Calculated properties

compound; symmetry; case; functional; result
CsCuC2; P4/mmm; on the lattice of RbCuC2; MACE-MPA-0 (machine-learned potential); lowest zone-center optical phonon frequency (negative if imaginary) -51.42 1/cm
rhombohedral Ga₃In₂S₂; No. 166; -; r2SCAN meta-GGA; "mass per unit volume 5.816 g/cc; average nearest-neighbor distance 2.750 Å; unit cell dimension a 5.789 Å; c 14.84 Å; mean Ga-site bond distance (CN = 2) 2.683 Å"
cubic Cu₃AuI₄; No. 215; -; PET-OMAD-S+D3(BJ) (machine-learned potential); "VRH shear modulus G 10.39 GPa; E_Hill 29.32 GPa; ω_max(Γ) of the simulation cell 170.5 1/cm; E_mix (ref. CuI and AuI, both F-43m) 4.946 meV per atom; VRH Poisson's ratio 0.411; vL (polycrystal) 3.153 km s⁻¹"
monoclinic AgAuS; No. 11; -1% biaxial strain in the (100) plane; r²SCAN+rVV10; "elastic strain energy 1.028 meV per atom; average in-plane normal stress (+ tensile, − compressive) -0.735 GPa"